Computed values

Q: What does DFT-r2SCAN give for a Zn atom (with a share of the trapped electrons; neighbours O at 1.96, 1.98 and 2.12 Å; nearest metal In at 2.58 Å; 1.74 Å from the defect) at an O vacancy (charge 0; the missing O was bonded to 1 In, 1 Ga and 1 Zn; nearest metals In at 1.5 Å, Zn at 1.7 Å, Ga at 2.7 Å, Zn at 2.9 Å and Zn at 3.5 Å) in low-density amorphous InGaZnO₄ (4.75 g/cm³) (remark: such values missed their lab check; a learned potential made the glass; includes a lasting rearrangement of the glass)?
A: The quadrupole coupling C_Q of ⁶⁷Zn is 15.7 MHz and the field-gradient asymmetry η is 0.67.